First-principles data

ZnGaPO in Pmc21; DFT-LDA; density of electronic states g(E) within roughly 0.4 eV on either side of the Fermi level 0.132 states/eV per atom
CoTaZr in Fmmm; DFT (PBEsol); density of electronic states g(E) within roughly 0.4 eV on either side of the Fermi level 1.037 states/eV per atom
GeScTi in P4/nmm; DFT (PBEsol); density of electronic states g(E) within roughly 0.4 eV on either side of the Fermi level 0.893 states/eV per atom
Ag2GaInPt4 in P4/mmm, 2 + 2 superlattice; v2-sregTM; density of electronic states g(E) within roughly 0.4 eV on either side of the Fermi level 0.286 states/eV per atom
δ-AuSn in P63/mmc; r2SCAN meta-GGA; density of electronic states g(E) within roughly 0.4 eV on either side of the Fermi level 0.325 states/eV per atom; shear modulus (VRH average) 22.74 GPa; Young's modulus E in the Hill approximation 62.66 GPa; second-order elastic constant C11 108.3 GPa; second-order elastic constant C12 78.38 GPa; second-order elastic constant C13 61.52 GPa; vs experiment: Young's modulus 71 GPa (δ, polycrystal, resonance)
BaCa2Mg in P4mm; PBEsol+D3; density of electronic states g(E) within roughly 0.4 eV on either side of the Fermi level 1.153 states/eV per atom
BCLaRh in P4/nmm; SCAN; density of electronic states g(E) within roughly 0.4 eV on either side of the Fermi level 0.600 states/eV per atom
NaCl-type CdTe; HSE12s; density of electronic states g(E) within roughly 0.4 eV on either side of the Fermi level 0.345 states/eV per atom
orthorhombic MnNiSi; optB88-vdW; density of electronic states g(E) within roughly 0.4 eV on either side of the Fermi level 0.528 states/eV per atom; spin polarisation of the electronic states near the Fermi level -42.39 %; largest single-site spin moment (m_max) 2.560 μB
ordered Hf1.5Ti1.5Au in Pmmm, 1 + 1 superlattice; MGGAC; density of electronic states g(E) within roughly 0.4 eV on either side of the Fermi level 0.861 states/eV per atom
Ta5VPdAu in Pmm2, 1 + 1 superlattice; DFT (PBEsol); density of electronic states g(E) within roughly 0.4 eV on either side of the Fermi level 1.063 states/eV per atom; spin polarisation of the electronic states near the Fermi level 8.53 %; largest single-site spin moment (m_max) 0.748 μB
Ga2HfSn4Zr in Cmme, 2 + 2 superlattice; DFT-LDA; density of electronic states g(E) within roughly 0.4 eV on either side of the Fermi level 0.599 states/eV per atom
CGa2GeTi4 in P-3m1, 1 + 1 superlattice; MS2; density of electronic states g(E) within roughly 0.4 eV on either side of the Fermi level 0.621 states/eV per atom
WBO4 in I-4; r2SCAN meta-GGA; density of electronic states g(E) within roughly 0.4 eV on either side of the Fermi level 0.417 states/eV per atom
AlAuHfNi in P-3m1; r2SCAN meta-GGA; density of electronic states g(E) within roughly 0.4 eV on either side of the Fermi level 0.418 states/eV per atom
Ta2NiRh in P2/m, 4 + 4 superlattice; HSE06 hybrid DFT; density of electronic states g(E) within roughly 0.4 eV on either side of the Fermi level 0.641 states/eV per atom